Calculated properties

Calculations on RuCrCl<sub>6</sub> (R3) with GGA-PBE yield a density of states within about 0.2 eV of the Fermi level of 0.792 states/eV per atom, a spin polarisation near the Fermi level of 98.63 % and a largest spin moment on one atom of 3.118 μB.
Calculations on GaInAsSb (R3m) (+3% isotropic strain within the (10-10) plane) with r²SCAN yield a density of states at the Fermi level of 0.066 states/eV per atom, an energy relative to the unstrained cell of 15.64 meV/atom and a mean in-plane stress, positive in tension of 2.784 GPa.
With LDA, we obtain for HfTiO4 (P4/mmm) (on the lattice of HfZrO4) a lowest optical phonon at the zone centre (negative if imaginary) of -329.1 cm⁻¹.
Calculations on Na3Cl2Br (P-6m2) with GGA-PBEsol yield a computed band gap of 3.75 eV.